DFT results

[r²SCAN] LaCoN3 (C2/m): elastic constant C11 = 152 GPa, elastic constant C12 = 52.7 GPa, elastic constant C13 = 35.7 GPa, elastic constant C22 = 105 GPa, elastic constant C23 = 62.7 GPa, elastic constant C33 = 189 GPa
[r2SCAN shifted to the HSE06 gap] SrCa5O6 (C2/m): static index of refraction (electronic only) = 1.82, electronic contribution to the dielectric constant = 3.31, 589 nm refractive index = 1.85, long-wavelength birefringence = 0.001, Δn at 589 nm = 0.001, Abbe's number = 42